First-principles data

LaCrSb3 (Pbcm), (110) surface, ending in La over Sb, 2 Sb, Sb and La by r²SCAN+rVV10 -> work function Φ 4.10 eV
CeNiGe$_{2}$ (Cmcm, No. 63), (0 0 1) surface, CeNiGe$_{2}$-terminated, with CeNiGe$_{2}$ beneath by r2SCAN meta-GGA -> work function Φ 3.89 eV
La6Bi2Sb3Se (C2/m), (001) surface, ending in half a plane of Se over La by r²SCAN+rVV10 -> work function Φ 2.89 eV
CmPt$_{2}$ (Fd$\bar{3}$m, No. 227), (1 1 1) surface, terminated by a half-occupied layer of Cm, with 3 Pt beneath by r2SCAN meta-GGA -> work function Φ 3.19 eV
CaGa$_{4}$ (C2/m, No. 12), (0 0 1) surface, Ga-terminated, with 2 Ga beneath by r2SCAN meta-GGA -> work function Φ 4.08 eV
Nb2PdSe6 (C2/m), (40-1) surface, ending in Se over Se, Nb, Se and Pd by r²SCAN+rVV10 -> work function Φ 5.45 eV
Mg$_{7}$In (I4/mmm, No. 139), (1 0 1) surface, terminated by a half-occupied layer of In, with Mg beneath by r2SCAN meta-GGA -> work function Φ 3.76 eV
La2Fe2O7 (Fd-3m), (111) surface, ending in 3 O over LaFe3 by r2SCAN meta-GGA -> work function Φ 4.47 eV
Zr5AgSb3 (P63/mcm), (0001) surface, ending in Zr3Sb3 over Zr2Ag by r2SCAN meta-GGA -> work function Φ 3.73 eV
NiPt$_{5}$ (P4/mmm, No. 123), (0 0 1) surface, Pt-terminated, with Ni beneath by r2SCAN meta-GGA -> work function Φ 5.51 eV
Fe$_{3}$Rh$_{4}$Zn (R$\bar{3}$m, No. 166), (10$\bar{1}$1) surface, Zn-terminated, with Rh beneath by r2SCAN meta-GGA -> work function Φ 4.26 eV
BaAu$_{3}$Ge (P4/nmm, No. 129), (1 0 0) surface, terminated by 2 Au, with BaAuGe beneath by r2SCAN meta-GGA -> work function Φ 4.61 eV
Ba3MgO (Pm-3m), (110) surface, ending in half a plane of BaMgO over 2 Ba by r²SCAN+rVV10 -> work function Φ 2.43 eV
V$_{12}$CrSi$_{3}$ (Pmmm, No. 47), (0 0 1) surface, terminated by a half-occupied layer of V, with V$_{2}$Si beneath by r2SCAN meta-GGA -> work function Φ 3.74 eV
Zr$_{2}$NiAs$_{2}$ (P6$_{3}$/mmc, No. 194), (10$\bar{1}$0) surface, terminated by As (out of Zr$_{2}$As), with 2 Zr (out of Zr$_{2}$As) and Ni$_{2}$As$_{2}$ beneath by r2SCAN meta-GGA -> work function Φ 4.21 eV
DyCr2Si2 (I4/mmm), (101) surface, ending in Dy over Cr by r2SCAN meta-GGA -> work function Φ 2.66 eV